{"compound": "monoclinic Mo2FeS4", "space_group": "C2/c, no. 15", "method": "r²SCAN", "average electron effective mass [m_e]": 3.00}